Task: estimate the DFT-LDA result for Zr substituting for Na in NaCu2 [Fd-3m] (1 in 8).
Answer: average DOS within approximately ±0.4 eV of the Fermi level 0.373 states/eV per atom